DFT results

[LDA on r²SCAN+rVV10 geometries] unsupported (101) thin film of I41/amd anatase TiO2 with a thickness of 6 metal-atom layers, 2×1 cell, bare, doped with 1 La for Ti and 1 F for O per 39 Å² cell, dopants in the second cation layer (remark: not checked against measurements): solution energy (taking up hexagonal La2O3 and HF and giving off rutile TiO2 and H2O) = 0.693 eV per La, change on doping in the vacuum-level step (face near the dopants minus far face) = -0.58 eV
[r²SCAN+rVV10] m-ZrO2 (-111) slab in vacuum (P21/c, 6 cation layers), with 2 H2O taken up on each face, doped with 1 La for Zr and 1 interstitial H per 44 Å² cell, dopants in the outermost cation layer (remark: not checked against measurements): solution energy (taking up hexagonal La2O3 and H2O and giving off monoclinic ZrO2) = -0.730 eV per La
[r²SCAN on r²SCAN+rVV10 geometries] a free-standing (001) film of 6 cation layers cut from monoclinic (P21/c) Hf0.5Zr0.5O2, Hf and Zr in alternate planes, 2×1 cell, bare, doped with 1 La for Hf and 1 interstitial H per 53 Å² cell, dopants in the second cation layer at the face with the lower vacuum level before doping (remark: not checked against measurements; includes a move of the H to the surface): solution energy (taking up hexagonal La2O3 and H2O and giving off monoclinic HfO2) = 0.228 eV per La, change on doping in the vacuum-level step (face with the higher vacuum level before doping minus face with the lower vacuum level before doping) = 0.30 eV
[LDA on r²SCAN+rVV10 geometries] freestanding (100)-oriented HfO2 thin film 6 cation layers thick, cut from the ferroelectric orthorhombic Pca2_1 phase, polar axis c, 1×2 cell, bare, doped with 1 La for Hf and 1 F for O per 51 Å² cell, dopants in the second cation layer (remark: not checked against measurements): solution energy (taking up hexagonal La2O3 and HF and giving off monoclinic HfO2 and H2O) = -0.672 eV per La, change on doping in the vacuum-level step (face near the dopants minus far face) = -0.30 eV
[r²SCAN on r²SCAN+rVV10 geometries] a free-standing (110) film of 6 cation layers cut from rutile (P42/mnm) GeO2, 2×1 cell, bare, doped with 2 La for Ge and 1 O vacancy per 36 Å² cell, dopants in the middle layers (remark: not checked against measurements): solution energy (taking up hexagonal La2O3 and giving off rutile GeO2) = 0.545 eV per La, magnitude of the change on doping in the vacuum-level step = 1.76 eV